First-principles data

BiSbSe4 in P-6m2; PBE+D3(BJ); ρ_calc 6.934 g cm⁻³; mean distance to the closest neighbouring atom 2.895 angstrom; lattice parameter a 3.913 angstrom; lattice parameter c 11.68 angstrom; mean distance between the antimony site and the 6 closest atoms 2.869 angstrom
BaAgTeF in P4/nmm, No. 129; DFT-PBEsol; ρ_calc 6.830 g cm⁻³; mean distance to the closest neighbouring atom 2.747 angstrom; lattice parameter a 4.486 angstrom; lattice parameter c 9.466 angstrom; mean distance between the silver site and the 4 closest atoms 2.847 angstrom
LiNbO₂ in P6̄m2, No. 187; DFT-PBE; ρ_calc 5.303 g cm⁻³; mean distance to the closest neighbouring atom 2.073 angstrom; lattice parameter a 2.898 angstrom; lattice parameter c 22.71 angstrom
KLi2PS4 in I-42m; DFT-PBE; ρ_calc 2.011 g cm⁻³; mean distance to the closest neighbouring atom 2.318 angstrom; lattice parameter a 6.509 angstrom; lattice parameter c 8.272 angstrom; mean distance between the lithium site and the 4 closest atoms 2.539 angstrom